Compound; Space group; Case; Functional; Remark; Electronic density of states near the Fermi level (within about 0.4 eV) [states/eV per atom]
CaNi4Au8; C2/m; neutral gold interstitial, 26 atoms/cell; BEEF-vdW; doubtful: a label or description may not fit the structure that was computed; 0.672